First-principles data

| formula | system | method | remark | transition-state energy ETS referenced to the isolated neutral passivated dangling bond and H2O(g) [eV] |
|---|---|---|---|---|
| a Ga dangling bond (backed by three N) near the interface of SiO2 on the polar faces of GaN | 0.7 Å into the GaN from interface 1, the Ga face, (0001), of GaN against SiO2, total charge 0, reaction: among the atoms of Ga-F + H2O, a step that breaks Ga-F, Ga-O and Ga-O and forms Ga-O, Ga-O and Ga-F | RPBE | one path at one site in one model; a more direct path may be much lower; not checked against measurements | 0.97 |